According to RPBE//rev-vdW-DF2, the reaction CHNH* → CH* + NH* on Rh(111) has an activation barrier from the adsorbed reactant of 1.09 eV.
At the ωB97M-V//ωB97X-D3(BJ) level, gaseous IrOCl4⁻ (triplet, anion of: tetrachlorooxoiridium) (remark: the singlet is spin-contaminated, so the true gap is probably about twice this) shows an electronic energy of the singlet relative to the triplet of 0.31 eV.